DFT results

1. wurtzite GaN [P63mc], Tc on Ga's site, charge +1, spin 1/2, about Cs symmetry, nucleus: Ga with 4 N at 1.93 to 1.98 Å, 3.15 Å from the atom with the most spin, mean of 4 alike: r2SCAN on HSE06 geometries nuclear quadrupole coupling constant (NQCC) of gallium-69 14.4 MHz, site spin magnetisation (Voronoi-cell integration) 0.004 electrons